Calculated properties

compound  case  functional  remark  net areal density of W atoms added per cycle at 100 °C [atoms/nm²]  net areal density of W atoms added per cycle at 200 °C [atoms/nm²]  net areal density of W atoms added per cycle at 300 °C [atoms/nm²]
thermal ALD of W on W(110) from WCl5, then H2  doses: 10 Pa for 2 s then 100 Pa for 10 s, with 5 s purges  a mean-field microkinetic model on optB88-vdW//rev-vdW-DF2 (worse than guessing on published processes)  this model missed its lab check; depends on steps whose barriers are unknown; no growth of W; that may be false, as this functional puts deposition too far uphill  0.00  0.00  0.00